Simulation summary

[RPBE] H diffusion along the (10-12)[1-210] symmetric tilt grain boundary in hcp Ru (remark: the same calculation in r2SCAN missed its lab check): segregation energy from its most stable site in bulk Ru (negative if bound) = -0.08 eV